First-principles data

We ran rev-vdW-DF2 on ordered Mg0.5Cd0.5Se0.5S0.5 (space group P1) (remark: doubtful: it includes the strain energy of another functional's geometry) and found that its formation energy referenced to the P1 phases of MgCdS2 and MgCdSe2 is -4.934 meV atom⁻¹.